Relaxed structures from a DFT study of Si on Ga's site at the As core of the perfect 60° dislocation in GaAs (F-43m)

They can include metastable forms and reference structures, such as a clean host or a free molecule. Learned potentials proposed many of the starting structures, and made any amorphous part.

The defect in the dipole's cell (As288Ga287Si, charge +1), relaxed in r2SCAN:
576
Lattice="18.9511 -19.7375 -0.8986 22.6495 19.7375 0.508 0 0 16.0337" pbc="T T T"
As 24.823 -0.435 -0.23
As 23.017 -3.71 0.011
Ga 18.342 -2.878 -0.004
Ga 25.323 -2.872 0.014
Ga 23.183 -6.173 0.14
As 16.105 -3.755 0.083
As 20.639 -16.855 0.21
Ga 23.015 -16.02 0.204
As 23.187 -13.557 0.235
As 25.608 -10.279 0.23
Ga 20.929 -9.452 0.222
As 20.876 -6.991 0.162
As 27.96 -6.924 0.206
Ga 16.275 -6.195 0.224
As 30.339 -3.437 0.188
Ga 16.121 -16.033 0.269
As 16.275 -13.579 0.328
Ga 25.553 -12.77 0.251
Ga 18.578 -12.738 0.266
As 18.624 -10.283 0.267
Ga 27.955 -9.443 0.27
Ga 30.302 -5.994 0.272
Ga 14.073 -9.484 0.387
As 14.018 -7.061 0.389
Ga 11.653 -2.986 0.442
As 11.137 -0.618 0.39
As 11.788 -10.29 0.511
Ga 32.879 -2.739 0.494
Ga 9.463 -6.381 0.649
As 7.158 -7.058 0.719
As 40.424 -0.432 0.665
As 33.502 -0.317 0.738
Ga 35.912 0.447 0.694
As 9.451 -3.967 0.804
As 36.46 2.871 0.839
Ga 5.19 -2.842 0.864
Ga 8.096 0.314 1.034
Ga 1.19 0.449 1.047
Ga 32.138 3.968 1.009
Ga 34.444 7.041 0.961
As 5.686 -0.429 1.069
As 8.814 2.717 1.147
As 29.902 3.11 1.145
As 32.131 6.357 1.061
Ga 27.562 7.072 1.242
Ga 29.814 10.266 1.164
Ga 11.361 3.443 1.267
As 11.314 5.994 1.251
Ga 13.653 6.92 1.327
As 13.659 9.442 1.275
As 27.522 9.494 1.258
Ga 16.004 10.271 1.349
Ga 25.337 13.59 1.339
Ga 25.446 3.741 1.412
As 18.408 6.153 1.408
As 25.314 6.187 1.353
Ga 20.714 6.983 1.403
As 20.673 9.445 1.377
Ga 22.977 10.282 1.352
As 23.034 12.741 1.383
As 16.067 12.76 1.355
Ga 18.428 13.558 1.398
As 25.528 16.042 1.434
As 14.447 -0.545 1.542
As 16.255 2.835 1.462
As 23.211 2.859 1.504
Ga 18.559 3.688 1.491
As 18.627 16.023 1.459
Ga 21 16.867 1.467
As 21.363 -0.441 1.749
Ga 16.678 0.389 1.665
Ga 23.62 0.42 1.731
As 28.274 -0.36 1.772
As 19.52 -3.716 2.024
Ga 21.797 -2.882 1.985
As 26.606 -3.659 2.062
Ga 14.951 -2.926 2.07
Ga 28.951 -2.773 2.121
Ga 30.269 0.902 2.066
Ga 19.531 -16.018 2.223
Ga 22.037 -12.732 2.241
As 22.093 -10.268 2.229
Ga 24.425 -9.456 2.224
As 17.424 -7.013 2.228
As 24.391 -6.98 2.161
Ga 19.703 -6.17 2.159
Ga 26.718 -6.14 2.186
As 17.197 -16.879 2.26
As 19.708 -13.561 2.263
Ga 15.181 -12.73 2.347
As 29.12 -10.323 2.293
Ga 17.486 -9.459 2.277
As 31.479 -6.889 2.307
As 15.202 -10.295 2.377
Ga 12.886 -6.277 2.412
As 12.77 -3.863 2.393
Ga 10.642 -9.538 2.539
Ga 33.857 -6.123 2.454
As 34.018 -3.637 2.505
As 10.628 -7.135 2.601
Ga 36.455 -2.86 2.57
As 36.969 -0.429 2.688
Ga 39.349 0.425 2.678
Ga 6.098 -6.226 2.754
Si 8.479 -3.109 2.813
Ga 32.571 0.73 2.786
As 6.22 -3.758 2.858
Ga 35.462 3.791 2.864
As 35.539 6.213 2.945
As 2.262 -0.407 3.047
As 33.171 3.086 2.982
As 9.027 -0.782 3.071
Ga 4.631 0.449 3.076
As 5.193 2.869 3.106
Ga 7.64 3.615 3.134
Ga 30.996 7.109 3.089
As 30.966 9.513 3.147
Ga 28.76 3.901 3.167
As 7.759 6.105 3.16
As 28.717 6.309 3.228
Ga 10.139 6.885 3.233
As 12.67 2.698 3.31
As 24.12 9.463 3.348
Ga 12.489 10.316 3.258
Ga 26.402 10.311 3.279
As 26.439 12.757 3.329
Ga 13.143 0.231 3.421
As 26.597 2.912 3.422
Ga 14.994 3.634 3.424
As 14.88 6.119 3.354
As 21.886 6.162 3.412
Ga 17.209 6.966 3.398
Ga 24.165 7.01 3.361
As 17.182 9.443 3.362
Ga 19.511 10.264 3.381
As 19.576 12.731 3.399
Ga 21.904 13.567 3.395
Ga 24.435 16.897 3.441
As 19.768 2.859 3.52
Ga 22.042 3.705 3.492
As 22.104 16.026 3.461
As 17.898 -0.445 3.717
Ga 20.16 0.412 3.712
Ga 27.043 0.495 3.724
As 24.823 -0.435 3.779
As 23.016 -3.71 4.02
Ga 18.34 -2.878 4.007
Ga 25.323 -2.872 4.022
Ga 23.183 -6.174 4.149
As 16.102 -3.753 4.096
As 20.639 -16.855 4.219
Ga 23.016 -16.021 4.216
As 23.187 -13.557 4.244
As 25.608 -10.279 4.238
Ga 20.929 -9.452 4.231
As 20.876 -6.991 4.172
As 27.96 -6.924 4.214
Ga 16.274 -6.194 4.233
As 30.339 -3.437 4.197
Ga 16.121 -16.033 4.279
As 16.275 -13.579 4.337
Ga 25.553 -12.77 4.259
Ga 18.578 -12.738 4.276
As 18.624 -10.283 4.277
Ga 27.955 -9.443 4.278
Ga 30.302 -5.994 4.28
Ga 14.073 -9.484 4.396
As 14.018 -7.061 4.402
Ga 11.67 -3.031 4.406
As 11.125 -0.672 4.379
As 11.787 -10.289 4.524
Ga 32.879 -2.739 4.503
Ga 9.466 -6.398 4.613
As 7.158 -7.06 4.743
As 9.465 -3.986 4.719
As 40.424 -0.432 4.674
As 33.502 -0.317 4.747
Ga 35.912 0.448 4.704
As 36.46 2.871 4.848
Ga 5.185 -2.835 4.903
Ga 32.138 3.968 5.018
Ga 34.444 7.041 4.972
As 5.698 -0.425 5.082
Ga 8.119 0.311 5.085
Ga 1.191 0.449 5.059
As 8.82 2.721 5.131
As 32.131 6.357 5.071
As 29.902 3.11 5.154
Ga 27.561 7.07 5.249
Ga 29.813 10.265 5.175
Ga 11.364 3.448 5.274
As 11.315 5.997 5.258
Ga 13.654 6.921 5.335
As 13.659 9.442 5.283
As 27.521 9.493 5.268
Ga 25.445 3.74 5.421
As 18.407 6.152 5.416
As 25.313 6.186 5.362
Ga 20.714 6.983 5.411
As 20.673 9.445 5.384
Ga 16.005 10.271 5.357
Ga 22.977 10.282 5.36
As 23.034 12.741 5.388
As 16.067 12.76 5.362
Ga 18.428 13.558 5.406
Ga 25.337 13.59 5.351
As 25.524 16.044 5.418
As 16.254 2.835 5.471
As 23.211 2.859 5.512
Ga 18.559 3.687 5.5
As 18.627 16.023 5.467
Ga 21 16.868 5.475
As 14.434 -0.541 5.552
Ga 16.672 0.388 5.67
Ga 23.62 0.419 5.74
As 21.363 -0.442 5.757
As 28.274 -0.36 5.781
As 19.519 -3.716 6.033
Ga 21.796 -2.883 5.994
As 26.606 -3.659 6.071
Ga 14.923 -2.928 6.075
Ga 28.951 -2.773 6.129
Ga 30.268 0.902 6.075
Ga 19.532 -16.018 6.233
Ga 22.037 -12.732 6.25
As 22.093 -10.268 6.238
Ga 24.425 -9.456 6.232
As 17.422 -7.012 6.238
As 24.391 -6.98 6.169
Ga 19.701 -6.171 6.168
Ga 26.718 -6.14 6.194
As 17.197 -16.879 6.27
As 19.708 -13.561 6.272
As 29.12 -10.322 6.301
Ga 17.485 -9.458 6.286
As 31.479 -6.889 6.316
Ga 15.181 -12.728 6.357
As 15.2 -10.293 6.387
Ga 12.875 -6.271 6.421
As 12.736 -3.859 6.408
Ga 10.634 -9.514 6.544
Ga 33.857 -6.122 6.462
As 34.019 -3.637 6.514
As 10.609 -7.107 6.603
Ga 36.456 -2.86 6.578
As 36.97 -0.428 6.696
Ga 39.35 0.425 6.688
Ga 6.069 -6.215 6.772
Ga 8.442 -3.077 6.814
Ga 32.57 0.73 6.795
As 6.155 -3.782 6.872
Ga 35.461 3.791 6.873
As 33.171 3.086 6.991
As 35.539 6.214 6.955
As 9.051 -0.725 7.105
As 2.269 -0.41 7.054
Ga 4.64 0.446 7.094
As 5.199 2.867 7.114
Ga 7.65 3.607 7.139
Ga 30.996 7.112 7.098
Ga 28.76 3.902 7.175
As 7.762 6.101 7.165
As 28.717 6.31 7.236
Ga 10.139 6.886 7.241
As 30.964 9.515 7.158
As 12.671 2.707 7.319
Ga 12.49 10.317 7.266
Ga 26.392 10.302 7.289
As 26.424 12.739 7.339
Ga 13.154 0.242 7.445
As 26.597 2.912 7.431
Ga 14.994 3.64 7.433
As 14.881 6.124 7.363
As 21.883 6.159 7.421
Ga 17.21 6.968 7.406
Ga 24.161 7.005 7.37
As 17.183 9.445 7.37
As 24.113 9.455 7.357
Ga 19.512 10.265 7.389
As 19.577 12.732 7.406
Ga 21.906 13.567 7.403
Ga 24.447 16.894 7.445
As 19.766 2.857 7.529
Ga 22.041 3.702 7.501
As 22.111 16.025 7.465
As 17.893 -0.445 7.724
Ga 20.157 0.41 7.718
Ga 27.043 0.495 7.732
As 24.822 -0.436 7.787
As 23.015 -3.711 8.029
Ga 18.33 -2.878 8.012
Ga 25.322 -2.872 8.031
As 16.089 -3.751 8.1
As 20.642 -16.857 8.227
Ga 23.02 -16.022 8.224
As 25.609 -10.28 8.245
Ga 20.928 -9.452 8.24
As 20.874 -6.991 8.181
As 27.961 -6.923 8.223
Ga 16.267 -6.191 8.24
Ga 23.183 -6.174 8.158
As 30.34 -3.437 8.206
Ga 16.12 -16.032 8.287
As 16.274 -13.578 8.347
As 23.189 -13.557 8.252
Ga 25.555 -12.772 8.265
Ga 18.578 -12.738 8.284
As 18.623 -10.282 8.286
Ga 27.955 -9.443 8.286
Ga 30.303 -5.994 8.289
Ga 14.068 -9.479 8.405
As 14.01 -7.056 8.412
Ga 11.644 -3.015 8.439
As 11.141 -0.642 8.4
As 11.78 -10.278 8.528
Ga 32.881 -2.739 8.512
Ga 9.47 -6.372 8.644
As 7.161 -7.054 8.747
As 40.427 -0.433 8.681
Ga 35.913 0.448 8.712
As 9.473 -3.989 8.759
As 33.503 -0.316 8.755
Ga 5.167 -2.85 8.903
As 36.459 2.873 8.858
Ga 32.137 3.969 9.026
Ga 34.441 7.05 8.978
As 5.709 -0.437 9.091
Ga 8.131 0.337 9.087
Ga 1.195 0.446 9.066
As 32.13 6.359 9.079
As 8.822 2.743 9.153
As 29.902 3.11 9.162
Ga 29.811 10.275 9.184
Ga 11.361 3.456 9.283
As 11.317 6.003 9.267
Ga 13.655 6.925 9.344
Ga 27.561 7.071 9.258
As 13.66 9.445 9.292
As 27.521 9.492 9.276
Ga 25.445 3.74 9.429
As 18.407 6.153 9.424
As 25.313 6.185 9.37
Ga 20.713 6.982 9.42
As 20.671 9.444 9.393
Ga 16.006 10.273 9.365
Ga 22.974 10.28 9.369
As 23.029 12.738 9.398
As 16.068 12.761 9.371
Ga 18.429 13.559 9.413
Ga 25.33 13.589 9.361
As 25.506 16.042 9.439
As 16.255 2.837 9.48
As 23.21 2.858 9.52
Ga 18.558 3.688 9.508
As 18.63 16.023 9.474
Ga 21.005 16.867 9.481
As 14.445 -0.539 9.564
Ga 16.677 0.39 9.683
Ga 23.618 0.419 9.747
As 21.361 -0.442 9.764
As 28.274 -0.36 9.789
As 19.512 -3.716 10.04
Ga 21.791 -2.883 10.001
As 26.606 -3.66 10.079
Ga 14.93 -2.926 10.091
Ga 28.951 -2.773 10.137
Ga 30.269 0.903 10.082
Ga 19.533 -16.019 10.239
As 22.094 -10.268 10.245
Ga 24.426 -9.458 10.241
As 17.417 -7.01 10.246
As 24.391 -6.981 10.177
Ga 19.697 -6.17 10.176
Ga 26.718 -6.14 10.202
As 17.199 -16.881 10.277
As 19.709 -13.562 10.28
Ga 22.039 -12.732 10.257
As 29.121 -10.32 10.31
Ga 17.482 -9.456 10.294
As 31.48 -6.887 10.324
Ga 15.179 -12.725 10.365
As 15.196 -10.29 10.396
Ga 12.869 -6.262 10.434
As 12.747 -3.849 10.422
Ga 33.859 -6.122 10.471
As 34.022 -3.636 10.522
Ga 10.636 -9.518 10.56
As 10.612 -7.118 10.621
Ga 36.46 -2.861 10.587
As 36.971 -0.429 10.704
Ga 39.351 0.423 10.694
Ga 6.07 -6.21 10.773
Ga 8.46 -3.092 10.818
Ga 32.571 0.731 10.803
As 6.161 -3.779 10.874
Ga 35.46 3.797 10.881
As 33.171 3.087 10.999
As 35.536 6.221 10.963
As 9.051 -0.728 11.107
As 2.27 -0.412 11.063
Ga 4.644 0.442 11.092
As 5.202 2.866 11.123
Ga 30.994 7.113 11.107
Ga 7.649 3.622 11.152
Ga 28.76 3.902 11.184
As 7.761 6.111 11.177
As 28.717 6.31 11.245
As 30.964 9.516 11.165
As 12.671 2.71 11.325
Ga 10.14 6.89 11.25
Ga 12.49 10.319 11.275
Ga 26.392 10.303 11.296
As 26.425 12.739 11.346
Ga 13.147 0.244 11.444
As 26.597 2.912 11.439
Ga 14.993 3.641 11.44
As 14.881 6.125 11.371
As 21.883 6.159 11.429
Ga 17.21 6.968 11.415
Ga 24.161 7.005 11.378
As 17.182 9.445 11.379
As 24.112 9.455 11.365
Ga 19.511 10.265 11.398
As 19.575 12.731 11.416
Ga 21.903 13.566 11.412
As 19.766 2.857 11.537
Ga 22.041 3.703 11.509
As 22.102 16.024 11.478
Ga 24.433 16.893 11.459
As 17.898 -0.445 11.735
Ga 20.159 0.411 11.728
Ga 27.042 0.495 11.74
As 24.822 -0.435 11.795
As 23.015 -3.711 12.035
Ga 18.332 -2.879 12.024
Ga 25.322 -2.872 12.038
As 16.092 -3.75 12.116
As 20.642 -16.858 12.235
Ga 23.019 -16.022 12.229
Ga 20.928 -9.452 12.247
As 20.874 -6.991 12.187
As 27.961 -6.924 12.231
Ga 23.183 -6.174 12.165
As 30.34 -3.437 12.214
Ga 16.121 -16.033 12.294
As 23.188 -13.557 12.261
Ga 25.555 -12.772 12.278
Ga 18.578 -12.738 12.291
As 18.623 -10.283 12.292
As 25.609 -10.28 12.257
Ga 27.955 -9.443 12.296
Ga 16.267 -6.191 12.251
Ga 30.303 -5.994 12.297
As 16.275 -13.579 12.352
Ga 14.067 -9.475 12.416
As 14.008 -7.051 12.422
Ga 11.644 -3.01 12.447
As 11.138 -0.637 12.408
As 11.78 -10.277 12.545
Ga 32.881 -2.738 12.519
Ga 9.47 -6.367 12.653
As 40.426 -0.433 12.69
Ga 35.913 0.448 12.719
As 7.162 -7.053 12.75
As 9.472 -3.984 12.791
As 33.503 -0.316 12.763
Ga 5.168 -2.851 12.897
As 36.459 2.872 12.863
Ga 32.138 3.97 13.035
Ga 34.441 7.051 12.991
As 5.707 -0.438 13.097
Ga 8.127 0.339 13.078
Ga 1.192 0.446 13.071
As 32.131 6.359 13.087
As 8.821 2.744 13.162
As 29.902 3.111 13.171
Ga 29.811 10.276 13.19
Ga 11.36 3.455 13.29
As 11.317 6.002 13.275
Ga 27.561 7.072 13.267
As 13.66 9.445 13.301
As 27.521 9.493 13.283
Ga 25.445 3.74 13.437
As 18.407 6.153 13.433
As 25.313 6.186 13.379
Ga 13.654 6.925 13.352
Ga 20.713 6.982 13.429
As 20.671 9.444 13.402
Ga 16.006 10.272 13.374
Ga 22.974 10.281 13.377
As 23.029 12.738 13.407
As 16.068 12.761 13.38
Ga 18.429 13.559 13.423
Ga 25.331 13.589 13.365
As 25.507 16.041 13.447
As 16.254 2.836 13.487
As 23.211 2.859 13.529
Ga 18.558 3.687 13.516
As 18.63 16.023 13.486
Ga 21.006 16.866 13.496
As 14.445 -0.541 13.568
Ga 16.677 0.389 13.691
As 21.363 -0.442 13.774
As 28.274 -0.359 13.797
Ga 23.62 0.419 13.756
As 19.52 -3.716 14.047
Ga 21.797 -2.882 14.009
As 26.605 -3.659 14.087
Ga 14.925 -2.924 14.105
Ga 28.951 -2.773 14.145
Ga 30.268 0.903 14.091
Ga 19.532 -16.018 14.246
Ga 24.425 -9.456 14.249
As 24.391 -6.98 14.185
Ga 19.701 -6.171 14.183
Ga 26.718 -6.139 14.211
As 17.197 -16.88 14.285
As 19.708 -13.561 14.287
Ga 22.037 -12.732 14.265
As 22.093 -10.267 14.253
As 29.12 -10.323 14.32
Ga 17.485 -9.459 14.301
As 17.422 -7.012 14.252
As 31.479 -6.889 14.333
Ga 15.181 -12.728 14.371
As 15.2 -10.294 14.4
Ga 12.871 -6.257 14.446
As 12.733 -3.843 14.442
Ga 33.857 -6.122 14.479
As 34.019 -3.637 14.531
Ga 10.635 -9.51 14.575
As 10.608 -7.102 14.639
Ga 36.455 -2.86 14.595
As 36.969 -0.428 14.712
Ga 39.35 0.425 14.703
Ga 6.07 -6.213 14.773
Ga 8.448 -3.07 14.83
Ga 32.57 0.73 14.811
As 6.16 -3.78 14.876
Ga 35.462 3.791 14.888
As 33.171 3.086 15.007
As 35.539 6.214 14.969
As 9.06 -0.717 15.104
As 2.265 -0.41 15.072
Ga 4.633 0.446 15.088
As 5.197 2.866 15.131
Ga 30.996 7.113 15.115
Ga 7.648 3.608 15.165
Ga 28.76 3.903 15.192
As 7.761 6.101 15.19
As 30.965 9.516 15.171
As 12.671 2.709 15.333
As 28.718 6.311 15.253
Ga 10.14 6.886 15.259
Ga 12.489 10.317 15.284
Ga 26.393 10.302 15.303
Ga 13.152 0.244 15.448
As 26.597 2.912 15.448
Ga 14.994 3.64 15.448
As 14.881 6.124 15.38
As 21.883 6.159 15.438
Ga 17.21 6.968 15.423
Ga 24.162 7.005 15.386
As 17.183 9.445 15.387
As 24.113 9.455 15.373
Ga 19.512 10.265 15.406
As 19.577 12.732 15.425
As 26.425 12.74 15.352
Ga 21.906 13.567 15.421
As 19.767 2.858 15.545
Ga 22.041 3.703 15.517
As 22.112 16.025 15.491
Ga 24.449 16.893 15.473
As 17.898 -0.446 15.743
Ga 20.16 0.411 15.737
Ga 27.043 0.496 15.749
